First-principles data

r²SCAN run on MnZnO2 in P-6m2 (remark: not the ground state) finished: electronic DOS in a window of about ±0.2 eV centered on the Fermi energy = 0.104 states/eV per atom, spin polarization around the Fermi energy = 82.72 %, highest spin magnetic moment among all atomic sites = 4.480 μ_B